Computed values

At the RPBE level, In2Al2SbAsP2 [Pmm2] (1 + 1 superlattice) shows an average electron effective mass of 0.12 m_e.